Calculations on cubic PdSe₂ (ε_biax = +1.5% in the (110) plane) with DFT-LDA yield a density of states within about 0.4 eV of the Fermi level of 0.580 states/eV per atom, an energy relative to the unstrained cell of 2.877 meV/atom and a mean in-plane stress, positive in tension of 1.744 GPa.